First-principles data

harmonic transition-state theory on r2SCAN+rVV10//rev-vdW-DF2 predicts that the elementary step *SiI3OCH(CH3)2 → *SiI2OCH(CH3)2 + *I on the Si/Ti-terminated (131) facet of TiSi2 (C54 structure, a < b < c) (remark: the same calculation in rev-vdW-DF2 missed its lab check on barriers; an adsorbate has partly split; it probably has a faster way to split) has a log10 of the forward rate constant in s⁻¹ at 200 °C of 12.2, a log10 of the forward rate constant in s⁻¹ at 300 °C of 12.2 and a log10 of the forward rate constant in s⁻¹ at 400 °C of 12.2. LC-ωPBE-D3(BJ)/SMD//B3LYP-D4 gives the aqueous cleavage of the Zr-O bond of Zr(OH)3-OZr(OH)3 (a cluster model of ZrO2) by OH⁻ (no further explicit waters, etchant at 1 mol/L, hydrolysis) (remark: this method missed its lab check; the change with temperature is unreliable; the metal has fewer neighbors than in many solids, so may react far more easily than its film; the metal may hold too few waters; with so few waters the barrier may be far off; ωB97M-V's barriers on metals are below measured ones; forms with a further bridge, which can be much lower, were left out) a log10 of the Eyring rate constant per bond (s⁻¹) at 80 °C and 1 M etchant of 0.4. optB88-vdW//rev-vdW-DF2 gives the bond-breaking step CH3OH* → CH2OH* + hydrogen adatom on iridium (111) with a preadsorbed CO density of 7.8 nm⁻² (1.03 nm² of surface per periodic cell) (remark: not checked against measurements; the layer rearranges into a higher form than its reference, and a lower one may exist) a ΔE of reaction with adsorbates at infinite separation of 0.10 eV. DFT-r2SCAN predicts that an O atom (neighbours Ga at 1.86 Å (which has 4 O), Ga at 1.90 Å (4 O), Ga at 1.94 Å (3 O); 2.88 Å from the defect) at an O vacancy with one H 2.2 Å away (charge -1; as H on metal; the missing O was bonded to 2 Ga and 1 Zn; the metals nearest to the vacant site are Ga at 1.6 Å, Ga at 1.7 Å, Zn at 2.4 Å, Ga at 3.0 Å and Ga at 3.1 Å) in non-crystalline Ga-Zn oxide of metal composition Ga:Zn = 5:1 (remark: not checked against measurements; a learned potential made the glass; metals trap two of the electrons; without the cell's charged background, about 0.2 eV higher per unit of positive charge; with the core hole its sign may differ) has an initial-state O 1s binding energy relative to the average for oxygen in the defect-free film of 0.52 eV and a defect-induced initial-state shift in the O 1s binding energy of the same atom of -0.38 eV. HISS predicts that a B interstitial defect (B_i) in alpha-quartz SiO2 (space group P3_221, No. 154) (μ_tot(q = +2) = 1 μB, μ_tot(q = +1) = 0 μB, q = +2 in a metastable atomic configuration) (remark: one charge is never the lowest (negative U); such values missed their lab check) has an energy released on relaxing charge state +2 from the equilibrium geometry of charge state +1 to its own of 2.03 eV, a mean number of phonons emitted (Huang–Rhys factor) on relaxing in charge state +2 from the charge +1 geometry of 59, an accepting-mode phonon energy ħΩ for charge state +2, along the +2/+1 configuration coordinate of 30 meV, an energy released on relaxing charge state +1 from the equilibrium geometry of charge state +2 to its own of 2.56 eV, a mean number of phonons emitted (Huang–Rhys factor) on relaxing in charge state +1 from the charge +2 geometry of 59 and an accepting-mode phonon energy ħΩ for charge state +1, along the +2/+1 configuration coordinate of 40 meV. HSE06 on r2SCAN+rVV10 geometries gives Pca2₁ HfO2 with 12.5% Gd on cation sites, compensated by vacancies on 3.12% of O sites (film orientation (001), +2% biaxial strain, single quasi-random Hf28Gd4O62 supercell, lowest unconstrained path located for switching 32 formula units) (remark: 4f levels left out) a theoretical E_gap (at the transition state) of 5.39 eV. DFT-r2SCAN predicts that a Sn dopant on an Al site (SnAl) in alpha-Al2O3 (total magnetization (μB): 1 for q = 0, 0 for q = -1) (remark: one charge is never the lowest (negative U); this method missed its lab check) has an E(-/0) - E_VBM of 4.98 eV and an E_CBM - E(-/0) of 2.17 eV. r2SCAN+rVV10 predicts that a loss peak (mostly the N-H stretch of weakly hydrogen-bonded NH bonded to two Si) in the infrared difference spectrum (after less before, reacting groups only, field normal to the surface, 20 cm-1 line width) of the step N-H* + Ru(EtCp)(dmpd) → N-Ru(EtCp)* + Hdmpd (dmpd = 2,4-dimethylpentadienyl) on β-Si3N4(0001) with 6.0 NH2 and 6.0 NH per nm² (1.5 nm² cell) (remark: not checked against measurements; the product may have lower forms) has an IR intensity loss per cell (equivalent single line of the same peak height) of 6.7 km/mol. r2SCAN+rVV10 gives free-standing 2H-MoSe2 monolayer with an adsorbed B atom (remark: the same atoms are lower as another defect; not checked against measurements) a binding energy of the free neutral atom to the sheet (positive if bound) of 2.67 eV. PBEsol ΔSCF on r2SCAN+rVV10 geometries predicts that a C atom (in a molecule with no bond to the surface; bonded to H, C and S; one of 2 alike) of intact adsorbed thiophene on amorphous HfO2 with 6.7 OH per nm² (coverage 0.84 per nm²) (remark: not checked against measurements; one small patch, and a learned potential made the glass) has a core-level C 1s binding-energy shift (relative to C bonded to H, C and S in gaseous thiophene) of -1.20 eV. DFT-r2SCAN predicts that Al-terminated θ-CuAl2(001)/N-terminated TaN(0001) (WC type) coincidence interface with Cl on the Cu site (solute on an Cu site 3.3 Å from the interface, one per 1.08 nm², 3:15 cell match, 15° rotation, TaN strain 0.1% and -3.7%) (remark: not checked against measurements; an idealized interface, with no sites tried inside the TaN) has a segregation energy from its most stable form, off the lattice sites beside an empty Cu site, in bulk CuAl2 (negative if bound) of -0.80 eV. DFT-r2SCAN predicts that an O vacancy (charge +1; the missing O was bonded to 2 Ga and 1 Zn; nearest metals Ga at 1.9 Å, Zn at 2.2 Å, Ga at 2.7 Å, Ga at 3.1 Å and Ga at 3.3 Å) in non-crystalline Ga-Zn oxide of metal composition Ga:Zn = 2:1 (remark: not checked against measurements; a learned potential made the glass; this form is never the stable one in HSE06) has a root-mean-square width of the entire electron spin resonance spectrum arising from indium, gallium and hydrogen hyperfine interactions of 114.0 mT, an rms EPR linewidth ΔB_rms (whole pattern, In, Ga and H hyperfine structure, top-contributing nucleus left out) of 2.9 mT and a spin participation number divided by the number of atoms in the cell (N ≈ 170) of 0.028. RPBE ΔSCF on r2SCAN+rVV10 geometries gives a C atom (in C2H5Zn; bonded to 2 H, C and Zn) of the adsorbed product of the step ZnEt2 → ZnEt* + Et* on clean (0001) surface of cobalt (at a coverage of 1.19/nm²) (remark: not checked against measurements; the product may have lower forms; the hole is probably overscreened in this small cell) a core-level C 1s binding-energy shift (relative to C bonded to 2 H, C and Zn in gaseous ZnEt2, after adding the adsorbate-free surface's work function) of -1.28 eV. DFT-r2SCAN gives Zn2SnO4 (P4122) with substitutional In_Zn on 3.12% of Zn sites, 7.7×10²⁰ /cm³ (periodic supercell, dopant charge state q = 0, site next to 6 O, undoped r2SCAN cell parameters, site point group 2, SOC not included) (remark: not checked against measurements; another form is close in energy, and other methods may prefer it) a dopant-induced VB edge shift (host-core reference) of -0.024 eV, a VBM spectral weight of 95 %, an In-projected weight of the valence-band edge of 0.0 %, a ΔE_C on doping (host-core aligned) of -0.069 eV, a Bloch character retained by the conduction band edge of 100 % and a projection of the CBM state onto In of 2.2 %. DFT-r2SCAN predicts that a Zn atom (bonded to 4 O; 2.75 Å from the defect) (the higher in shift of 2 such) at interstitial H (charge -1; as a hydroxyl; nearest metals Zn at 2.4 Å, Zn at 2.4 Å, Zn at 2.7 Å, Zn at 2.8 Å and Zn at 2.9 Å) in non-crystalline In-Zn oxide of metal composition In:Zn = 1:3 (remark: not checked against measurements; a learned potential made the glass; it may ionize in a larger cell; metals trap two of the electrons, and in HSE06 such forms are almost never as stable as charge +1; includes a lasting rearrangement of the glass; without the cell's charged background, about 0.2 eV higher per unit of positive charge; with the core hole its sign may differ) has an initial-state Zn 1s binding energy relative to the average for zinc in the defect-free film of -0.06 eV and a defect-induced initial-state shift in the Zn 1s binding energy of the same atom of 0.03 eV. DFT-r2SCAN gives an In atom (bonded to 6 O; 2.59 Å from the defect) at interstitial H (charge -1; as a hydroxyl; nearest metals In at 2.6 Å, In at 2.6 Å, In at 2.6 Å, Ga at 2.7 Å and Zn at 2.9 Å) in amorphous In-Ga-Zn-O (In:Ga:Zn = 5:1:6) (remark: such values missed their lab check, which had only other elements; a learned potential made the glass; it may ionize in a larger cell; metals trap two of the electrons, and in HSE06 such forms are almost never as stable as charge +1; includes a lasting rearrangement of the glass) a quadrupole coupling constant C_Q of ¹¹⁵In of 127 MHz and an EFG asymmetry parameter η of 0.67.